Calculated properties

We ran HSE06@PBE on Mg2TlAlCl8 [Cmmm, #65] (under 1 GPa pressure) and found that its computed energy band gap is 2.82 eV. We ran PBE on Cd5Hg3S7Se [R3m, #160] (+3% [0001] uniaxial strain) and found that its computed energy band gap is 0.00 eV.